Computed values

1. 4H-SiC(0001), with one H on each top Si atom, recoil ejection of C from the surface, kick along the outward normal to the C atom, which has 4 C-Si bonds to the surface and lies 2.10 Å below the highest atom, 0.98 nm² cell at 0 K, one trajectory after a recoil of 19.71 eV: r2SCAN molecular dynamics site-projected magnetic moment of the C (atomic spheres) at 3.08 fs 0.00 μ_B, site-projected magnetic moment of the C (atomic spheres) at 6.42 fs 0.00 μ_B, site-projected magnetic moment of the C (atomic spheres) at 9.5 fs 0.23 μ_B, site-projected magnetic moment of the C (atomic spheres) at 13.89 fs 0.46 μ_B, site-projected magnetic moment of the C (atomic spheres) at 18.87 fs 0.50 μ_B, site-projected magnetic moment of the C (atomic spheres) at 25.56 fs 0.77 μ_B